{"compound": "Ni2InO4", "space_group": "Fd-3m", "system": "(100) surface", "method": "r2SCAN", "WF [eV]": 5.32}
{"compound": "B2 AuZn", "space_group": "Pm-3m", "system": "(111) surface", "method": "r2SCAN", "WF [eV]": 4.59}